Computed values

With HSE06-D3(BJ)//r2SCAN+rVV10, we obtain for the etch step (*Si)2(*SiF)GeF → the surface without it + GeF2(g) (GeF2 leaving, with its neighbour's F; Ge in place of the reacting Si atom) on F-terminated Si(100)-(2×1), one F per dimer atom (surface area of 1.18 nm² per cell) (remark: r2SCAN+rVV10 missed its lab check on desorption; for the first to leave a perfect terrace) a reaction energy with the separated products as the final state of 4.92 eV and an energy of the desorbed gaseous product relative to its adsorbed state of 0.81 eV.
With optB88-vdW//rev-vdW-DF2, we obtain for D88 Zr₅Si₃ a formation enthalpy at 298 K including harmonic vibrational contributions of -0.774 eV per atom.
With r2SCAN, we obtain for an O atom (bonded to 1 In and 2 Zn; 2.98 Å from the defect) at interstitial H (charge +1; as a hydroxyl; nearest metals Zn at 2.4 Å, Ga at 2.5 Å, Zn at 2.7 Å, Zn at 3.3 Å and Zn at 3.3 Å) in low-density amorphous structure of InGaZnO₄ at 4.75 grams per cubic centimetre (remark: not checked against measurements; a learned potential made the glass; includes a lasting rearrangement of the glass; without the cell's charged background, about 0.2 eV higher per unit of positive charge; with the core hole its sign may differ) a ΔE_B(O 1s, initial state) with respect to the pristine-film O average of -0.17 eV and an initial-state contribution to the O 1s binding energy shift, referenced to the same atom with no defect present of 0.43 eV.
With HSE06+rVV10 on r2SCAN+rVV10 geometries, we obtain for one W atom on free-standing monolayer 1H-WS2 with one S vacancy in the upper face (where it lands from above, in a periodic sheet of 80 atoms) an E_HOMO vs. vacuum level on the side with the atom of -5.33 eV and a LUMO level, with the atom-side vacuum level as zero of -3.94 eV.
Calculations on Al(CH₃)₂Cl* on Ru(0001) with rev-vdW-DF2 (remark: this method missed its lab check; some starts fell apart, so it may be short-lived) yield an energy of adsorption (negative = exothermic) of -1.87 eV and a formation energy referenced to solid Al and gas-phase CH₄, HCl and H₂ of -1.73 eV.
Calculations on Ti(OMe)4 adsorbed on a free monolayer of MoS2 (coverage 0.72 per nm², intact) with HSE06-D3//r2SCAN+rVV10 (remark: not checked against measurements; counts from the monomer, though the vapour can be largely dimers) yield an adsorption energy, defined as E(adsorbate/surface) − E(surface) − E(free adsorbate) of -0.91 eV.
Calculations on Mg occupying a single Si vacancy 3.5 Å below the δ-Ni₂Si(100) surface with Ni termination (lattice constants ordered b < a < c) with BEEF-vdW on rescaled rev-vdW-DF2 geometries (remark: the same calculation in rev-vdW-DF2 missed its lab check on pure metals; the clean slab may be magnetic) yield a substitution energy of Mg for Si relative to bulk Mg and bulk Si of 1.32 eV.
With HSE06, we obtain for erbium-doped tetragonal Hf₀.₅Zr₀.₅O₂ (space group P42/nmc) with Er on 12.5% of its cation sites and compensating vacancies on 3.12% of its O sites (cell and ions relaxed to zero stress, single Hf₁₄Zr₁₄Er₄O₆₂ SQS cell) (remark: the same calculation in r2SCAN+rVV10 missed its lab check; the tetragonal cell is distorted, and is tetragonal only on average) a mean static dielectric constant at fixed strain of 31.6, a minimum principal value of the static relative permittivity tensor at fixed strain of 24.7, an intermediate principal value of the clamped static dielectric tensor of 34.1 and an ε_max^S (static, largest principal value) of 36.1.
With RPBE + harmonic transition-state theory on rescaled rev-vdW-DF2 geometries and vibrations, we obtain for outward oxygen transport at the (110)-oriented rhodium surface (1.6 O atoms/nm², from the lowest-energy site at a depth of 2.15–4.3 Å to the lowest-energy site within 2.15 Å below the surface) a log₁₀ rate constant (s⁻¹) at 200 °C of 2.9, a log₁₀ rate constant (s⁻¹) at 300 °C of 4.7 and a log₁₀ rate constant (s⁻¹) at 400 °C of 6.0.
Calculations on the gas-phase dissociation CuCl(SMe2) → Cu(SMe2) + Cl with B2GP-PLYP-D3(BJ)//ωB97X-D3(BJ) (remark: not checked against measurements) yield a BDE at 0 K of 4.99 eV.
With rev-vdW-DF2, we obtain for SiH₂Cl₂* on Si-terminated NiSi₂(111) (remark: this method missed its lab check on binding energies) a Gibbs adsorption energy within the harmonic approximation at 200 °C and 10 Pa of 0.80 eV, a Gibbs adsorption energy within the harmonic approximation at 300 °C and 10 Pa of 1.03 eV and a Gibbs adsorption energy within the harmonic approximation at 400 °C and 10 Pa of 1.25 eV.
With PBEsol on rescaled r2SCAN geometries, we obtain for a freestanding 0.56-nm-diameter nanowire oriented along the [010] direction of TiSi (space group Pnma) (modeled as a periodic Ti₃Si₃ cell of 6 atoms) a density of states at the Fermi level of 0.911 states/(eV atom).
Calculations on the isolated neutral Al–Mo diatomic system (vs. E_cm, classical scattering on the repulsive part of V(r), lowest state found) with scalar-relativistic PBE0 (remark: not checked against measurements) yield a transport cross section at 100 eV of 3.73 Å², a transport cross section at 300 eV of 2.19 Å², a transport cross section at 1000 eV of 1.05 Å² and a transport cross section at 3000 eV of 0.500 Å².
Calculations on gaseous MoCl4(OMe) (name: tetrachloro(methoxo)molybdenum) with binary-encounter-Bethe (BEB) theory on Hartree-Fock orbitals with an ωB97M-V threshold (remark: not checked against measurements; its ionization threshold is unsure; Hartree-Fock's electronic state may differ from DFT's) yield a peak value of the total electron ionisation cross-section Q_ion of 19.7 Å² and an incident electron energy at maximum ionization cross section of 76 eV.
Calculations on the reaction CH2C(CH)CH2* → CH2C(CH)CH* + H* on Ru/Si-terminated CsCl-type RuSi(110) with rev-vdW-DF2 (remark: this method missed its lab check) yield an energy barrier for the surface reaction from the adsorbed initial state of 0.85 eV.
With r2SCAN+rVV10, we obtain for monolayer α-In₂Se₃ (uniform polarization reversal at fixed lattice, starting with the fourfold metal below and sixfold above, s is the path length over all atoms) (remark: not checked against measurements) a change in electrostatic potential from the vacuum below to the vacuum above at s = 0.27 Å along the path of -1.35 V, a change in electrostatic potential from the vacuum below to the vacuum above at s = 0.55 Å along the path of -1.31 V, a change in electrostatic potential from the vacuum below to the vacuum above at s = 0.83 Å along the path of -1.24 V, a change in electrostatic potential from the vacuum below to the vacuum above at s = 1.12 Å along the path of -1.12 V, a change in electrostatic potential from the vacuum below to the vacuum above at s = 1.41 Å along the path of -0.97 V and a change in electrostatic potential from the vacuum below to the vacuum above at s = 1.69 Å along the path of -0.78 V.
With r2SCAN+rVV10, we obtain for the etch step (*N)2SiF2 + HF(g) → (*N)SiF3 + *NH (HF breaking the Si-N back bond; once the site has reacted with 1 HF) on a-Si₃N₄ (4.3 F nm⁻², 4.3 NH nm⁻²) (reacting Si: initial d(Si-F) = 1.58, 1.58 Å, d(Si-N) = 1.72, 1.74 Å, 1.72 Å bond broken, 1.16 nm² supercell) (remark: not checked against measurements; one patch of a glass that a learned potential made; one site of one small amorphous model; the surface is metastable, as it has a lower form) a pre-reaction adsorption energy (negative = favorable) of -0.44 eV and a net energy change from non-interacting reactants to product at the preferred site among those tested of -1.49 eV.
Calculations on the isolated neutral Cu–Ru diatomic system (Φ = V/V_C, with V_C the bare-nucleus Coulomb repulsion, lowest electronic state found) with scalar-relativistic r2SCAN (remark: not checked against measurements) yield a screening function at an interatomic distance of 2.2 Å of -0.000236.
Calculations on O/bcc-W(100) (16.2 atoms nm⁻², randomly deposited, then annealed) (mean of 2 realizations, slab cross-section 161 Å²) with PBEsol+SOC + Boltzmann transport (remark: the same calculation in r2SCAN missed its lab check; the bare face reconstructs in this cell) yield a complement of the specularity parameter, 1 - p (0 for specular scattering) of 0.674 and a resistivity increase due to surface scattering times film thickness, per surface, for thick films of 13.62 μΩ cm nm.
Calculations on the reaction O-SiHMe(OEt)* + H2O → O-SiHMe(OH)* + EtOH (co-reactant's ligand exchange; following O-H* + SiHMe(OEt)2 → O-SiHMe(OEt)* + EtOH; the grafted Si is bonded to one O of the surface) on a-SiO₂ with 4.1 OH/nm² (A = 1.45 nm² per surface cell) with transition-state theory on ωB97M-V//r2SCAN+rVV10 with a CCSD(T) cluster correction (remark: r2SCAN+rVV10 missed its lab check on barriers; one patch of a glass that a learned potential made) yield a base-10 logarithm of the rate constant (s⁻¹) at 300 °C, with the adsorbed state as the initial state of 2.4 and a base-10 logarithm of the rate constant (s⁻¹) at 400 °C, with the adsorbed state as the initial state of 3.6.
Calculations on the gas-phase dissociative electron attachment e⁻ + Ta(NtBu)F3 → TaF3 + NtBu⁻ with ωB97M-V//ωB97X-D3(BJ) (remark: not checked against measurements) yield a thermochemical threshold at 0 K of 5.43 eV.
Calculations on the reaction SiClI3* → SiI3* + Cl* on Co/Si-terminated CoSi(100) with rev-vdW-DF2 (remark: this method missed its lab check; an adsorbate has partly split) yield an energy barrier for the surface reaction from the adsorbed initial state of 1.09 eV.
With HSE06 on r2SCAN geometries, we obtain for an O atom (bonded to 2 Ga and 1 Zn; 3.08 Å from the defect) at interstitial H (charge +1; as a hydroxyl; nearest metals Zn at 2.2 Å, Zn at 2.5 Å, In at 2.6 Å, In at 2.8 Å and In at 2.8 Å) in amorphous In-Ga-Zn-O (In:Ga:Zn = 1:1:2) (remark: such values missed their lab check; a learned potential made the glass) a ¹⁷O quadrupole coupling C_Q (eQV_zz/h) of 5.72 MHz.
With r2SCAN, we obtain for a Zn atom (neighbours O at 1.98, 2.02, 2.03, 2.10 and 2.25 Å; nearest metal Zn at 2.92 Å) in amorphous In-Ga-Zn-O (In:Ga:Zn = 5:1:6) (pristine, quenched model 1) (remark: not checked against measurements; a learned potential made the glass) a ΔE_B(Zn 1s, initial state) with respect to the pristine-film Zn average of -0.29 eV.